First-principles data

PET-OMat-S (machine-learned potential) run on TaAsP (P4/nmm) finished: lowest optical phonon at the zone centre (negative if imaginary) = 87.75 cm⁻¹
optB86b-vdW run on TiAgZnSn (#99) finished: density of states within about 0.2 eV of the Fermi level = 0.561 states/eV per atom, mean Fermi velocity = 3.291 10⁵ m/s